1L ZrS3 contacted by NbSe2 | r2SCAN+rVV10 | rigid work of separation 0.282 J/m^2 | height of the monolayer above the substrate surface 3.35 Å | WF of the contact 5.78 eV | shift of the vacuum level caused by the 2D overlayer -0.118 eV
NiAl (110) on a HfN (100) substrate | r2SCAN+rVV10 | work of separation 2.42 J/m^2 | minimum distance across the interface d_min 1.99 Å | work function difference (NiAl minus HfN) 2.74 eV
copper niobium telluride CuNbTe2 in P63mc | r²SCAN (remark: the crystal is unstable) | energy released on reaction with solid magnesium 2.13 eV per Mg atom
P63/mmc PtSn(10-10) on Pm-3m LaPd3(100) | r2SCAN+rVV10 | work of separation 2.83 J/m^2 | minimum distance across the interface d_min 2.64 Å | work function difference (PtSn minus LaPd3) -0.368 eV
TiSb2 (101) on an orthorhombic CaSnO3 (001) substrate, coincidence cell 2 | r2SCAN+rVV10 | minimum distance across the interface d_min 1.76 Å | interface dipole 0.698 eV
cubic C (100) covered by Ti3InN (100) | r2SCAN+rVV10 with HSE06 band edges (remark: this method failed a lab check: a barrier's change between two metals on one substrate) | ΦBn 4.04 eV | ΦBp 1.26 eV
Ti3Tc on amorphous HfSiO4 | r²SCAN (remark: a learned potential made the glass; this method failed a lab check: effective work function on HfO₂) | eWF 3.99 eV
Gd contact on InAs (110) | r²SCAN | specific interfacial energy -3.72 J/m^2
MgPSe3 (0001) grown on CdZnTe2 (100) [zincblende (110)] | r2SCAN+rVV10 with HSE06 band edges | band offset VBM(MgPSe3) − VBM(CdZnTe2) -1.36 eV | band offset CBM(MgPSe3) − CBM(CdZnTe2) 0.108 eV
zinc-blende BN (100) grown on BaSe3 (001) | r2SCAN+rVV10 with HSE06 band edges | band offset VBM(BN) − VBM(BaSe3) -0.724 eV | band offset CBM(BN) − CBM(BaSe3) 3.21 eV
PrMg2 (111) on an Au (111) substrate | r2SCAN+rVV10 | work of separation 2.82 J/m^2 | minimum distance across the interface d_min 2.61 Å | work function difference (PrMg2 minus Au) -1.34 eV
P63/mmc PtSb(10-10) on Cmc21 Y3GaO6(110), fit 2 | r2SCAN+rVV10 | minimum distance across the interface d_min 2.12 Å | interface dipole 1.15 eV